{"formula": "rhombohedral In6GaAlSb8", "sg": "R3m", "xc": "PBEsol", "C44 [GPa]": 19.75, "VRH Poisson's ratio": 0.288, "calculated Vickers hardness (empirical relation) [GPa]": 3.323, "aggregate compressional wave velocity VP [km s⁻¹]": 3.663, "transverse elastic wave velocity in the polycrystal [km s⁻¹]": 1.999, "Debye temperature derived from elastic moduli [K]": 206.6}
{"formula": "triclinic YVS4", "sg": "P-1", "case": "at p = 3 GPa", "xc": "HSE06+D3", "remark": "without LO-TO splitting", "top zone-centre optical mode [cm-1]": 566}